Computed values

formula  symmetry  theory  cell parameter a [Å]  c [Å]  ρ_calc [g/cm^3]  mean NN distance [Å]  minimum nearest-neighbour distance [Å]
LaCaPTe  R3m  HSE06 hybrid DFT  4.373  21.70  4.680  3.022  2.936